Calculations on Cu(W) Σ11 (332)/[1-10] symmetric tilt grain boundary, fcc Cu host with W at the boundary (substituting on the most open Cu site, one solute atom per 1.20 nm²) with DFT (r2SCAN) (remark: this method missed its lab check) yield a segregation energy relative to a substitutional site in bulk Cu (negative = favorable segregation) of -0.21 eV.